[PBEsol] NaLi3Au4Br8 (R-3m), +2.4% biaxial strain in the (0001) plane, other dimensions held: energy relative to the unstrained cell = 2.226 meV/atom, mean in-plane stress, positive in tension = 0.551 GPa
[PET-OMAD-S (machine-learned potential)] trigonal Nb₄MoSi₃C₈ (P3m1, trigonal), (0001)-plane biaxial strain: +0.8%: energy relative to the unstrained cell = 1.553 meV/atom, mean in-plane stress, positive in tension = 2.487 GPa